Calculated properties

Compound; Space group; Case; Method; Remark; Result
Al₅Se₈(001) slab; F4̄3m; 10.4 Å thick; DFT-r2SCAN; -; density of states N(E) averaged over approximately EF ± 0.2 eV 0.273 states/eV per atom
Ti₆C₅(110) slab; C2/m; 4.4 Å thick; DFT (LDA); -; density of states N(E) averaged over approximately EF ± 0.2 eV 0.765 states/eV per atom
NbInS₂; -; (112̄0)-oriented slab, about 8 Å thick, with tantalum in place of the outermost niobium; DFT-HSE06; doubtful; density of states N(E) averaged over approximately EF ± 0.2 eV 0.412 states/eV per atom
Ti₂Rh; I4/mmm; -; OFR2; -; "density of states N(E) averaged over approximately EF ± 0.2 eV 0.472 states/eV per atom; mean magnitude of the group velocity on the Fermi surface 3.986 10⁵ m/s"
NbRh; Pmma; (110) surface, 6.5 Å film; DFT-HSE06; -; density of states N(E) averaged over approximately EF ± 0.2 eV 0.663 states/eV per atom
Mg₃Ir₂PdIn₃; -; (101̄0)-oriented slab, roughly 13 angstroms thick, using the ordered phase's crystallographic axes; DFT-r2SCAN; -; density of states N(E) averaged over approximately EF ± 0.2 eV 0.389 states/eV per atom
NiV₂Se₄; -; (010)-oriented slab, about 8 Å thick, with tellurium in place of the outermost selenium; DFT-PBEsol; -; "density of states N(E) averaged over approximately EF ± 0.2 eV 0.750 states/eV per atom; spin polarisation near the Fermi level 6.05 %; largest on-site spin moment 0.992 Bohr magnetons"
Fe3Co2Pt4; C2/m; -; BLYP; -; "density of states N(E) averaged over approximately EF ± 0.2 eV 0.776 states/eV per atom; spin polarisation near the Fermi level -48.88 %; largest on-site spin moment 2.937 Bohr magnetons"
Na6MgSn2; C2/m; (010) surface, 10.9 Å film; DFT-PBEsol; -; density of states N(E) averaged over approximately EF ± 0.2 eV 0.196 states/eV per atom
TaPt₂S₃Se₃; Cm; -; rVV10; -; "density of states N(E) averaged over approximately EF ± 0.2 eV 0.500 states/eV per atom; modulus of rigidity (Hill average) 22.99 GPa; VRH Young's modulus 58.88 GPa; Voigt-Reuss-Hill Poisson ratio ν_VRH 0.281"
YScIr(001) slab; Pnma; 8.6 Å thick; vdW-DF3-opt2; -; density of states N(E) averaged over approximately EF ± 0.2 eV 0.938 states/eV per atom
TaNb₁₁; -; (001)-oriented slab, about 15 Å thick, with tungsten in place of the outermost niobium; DFT-r2SCAN; -; density of states N(E) averaged over approximately EF ± 0.2 eV 1.346 states/eV per atom
Al8Si; I4/mmm; (101) surface, 10.8 Å film; HSE12; doubtful; density of states N(E) averaged over approximately EF ± 0.2 eV 0.312 states/eV per atom
Sc3TiIr4; P4/mmm; (110) surface, 10.9 Å film; DFT-PBEsol; -; density of states N(E) averaged over approximately EF ± 0.2 eV 0.680 states/eV per atom
Ti3MoN2; C2/m; (100) surface, 8.5 Å film; HSEsol; -; density of states N(E) averaged over approximately EF ± 0.2 eV 0.353 states/eV per atom
RhAl₂(101̄0) slab; P6̄2m; 12.3 Å thick; DFT-HSE06; -; density of states N(E) averaged over approximately EF ± 0.2 eV 0.340 states/eV per atom
Hf₂PdSi₂(100) slab; Immm; 3.8 Å thick; DFT-HSE06; -; density of states N(E) averaged over approximately EF ± 0.2 eV 0.761 states/eV per atom
Rh3Sn; I4/mmm; (100) surface, 7.9 Å film; DFT-r2SCAN; -; density of states N(E) averaged over approximately EF ± 0.2 eV 0.923 states/eV per atom
Ta₂AuAl(110) slab; P4mm; 8.0 Å thick; TASK; -; density of states N(E) averaged over approximately EF ± 0.2 eV 0.562 states/eV per atom
Mg4NbRh5; P4/mmm; -; rev-vdW-DF2; -; density of states N(E) averaged over approximately EF ± 0.2 eV 0.520 states/eV per atom
FeNi₂(101) slab; I4₁/amd; 10.3 Å thick; DFT-r2SCAN; -; "density of states N(E) averaged over approximately EF ± 0.2 eV 0.688 states/eV per atom; spin polarisation near the Fermi level -52.75 %; largest on-site spin moment 3.330 Bohr magnetons"
MnAu3; P63/mmc; (0001) surface, 4.7 Å film; optPBE-vdW; not the ground state; "density of states N(E) averaged over approximately EF ± 0.2 eV 0.347 states/eV per atom; largest on-site spin moment 4.094 Bohr magnetons"
Nb₅IrRh₄(110) slab; P4/mmm; 8.0 Å thick; DFT-PBEsol; -; density of states N(E) averaged over approximately EF ± 0.2 eV 1.044 states/eV per atom
MgPtSn(101̄0) slab; P6̄2m; 10.7 Å thick; r2SCAN+D3(BJ); -; density of states N(E) averaged over approximately EF ± 0.2 eV 0.345 states/eV per atom